We ran r2SCAN+rVV10 on CrKP2S2Se5 [C2, #5] and found that its energy offset ΔE to the next same-spin valence band is 0.01 eV.
We ran r²SCAN on CuLa2S5Ti [Cmc21, #36] and found that its energy offset ΔE to the next same-spin valence band is 0.00 eV.
We ran r2SCAN+U+rVV10 on Cl3FrNi [P63/mmc, #194] and found that its energy offset ΔE to the next same-spin valence band is 0.00 eV.
We ran r2SCAN+rVV10 on Mn2Na3Se4 [C2/c, #15] and found that its energy offset ΔE to the next same-spin valence band is 0.00 eV.
We ran r2SCAN+U on CeMn3O12Ra4 [R-3m, #166] and found that its energy offset ΔE to the next same-spin valence band is 0.03 eV.
We ran r²SCAN on Ba2Gd(BO3)2Cl [P21/m] and found that its energy offset ΔE to the next same-spin valence band is 0.04 eV.
We ran r²SCAN on NiNp3O12Tl2 [C2/m, #12] and found that its energy offset ΔE to the next same-spin valence band is 0.35 eV and its energy separation between the spin-up and spin-down valence-band maxima is 0.21 eV.
We ran r2SCAN+U on O9P3Ti [Cc, #9] and found that its energy offset ΔE to the next same-spin valence band is 0.00 eV and its energy separation between the spin-up and spin-down valence-band maxima is 2.86 eV.
When CoGdO4Sr [I4mm, #107] is calculated with r2SCAN+U, the energy offset ΔE to the next same-spin valence band is 0.00 eV.
When AcNiO6Os [P312, #149] is calculated with r2SCAN+U, the energy offset ΔE to the next same-spin valence band is 0.73 eV.
When AgCaCl6Pu [P-31c, #163] is calculated with r2SCAN+rVV10, the energy offset ΔE to the next same-spin valence band is 0.00 eV and the energy separation between the spin-up and spin-down valence-band maxima is 1.29 eV.
We ran r²SCAN on O9PdV3 [C2/c, #15] and found that its energy offset ΔE to the next same-spin valence band is 0.17 eV.
When Ce2Cs3DyS6 [C2/m, #12] is calculated with r2SCAN+rVV10, the energy offset ΔE to the next same-spin valence band is 0.00 eV and the energy separation between the spin-up and spin-down valence-band maxima is 2.02 eV.
When O8PuRb3V2 [P-3m1, #164] is calculated with r²SCAN, the energy offset ΔE to the next same-spin valence band is 0.02 eV and the energy separation between the spin-up and spin-down valence-band maxima is 2.96 eV.
When Cu3(PO4)2·H2O [C2/c, #15] is calculated with r²SCAN, the energy offset ΔE to the next same-spin valence band is 0.00 eV.
When FeN [F-43m, #216] is calculated with r²SCAN, the energy offset ΔE to the next same-spin valence band is 0.60 eV.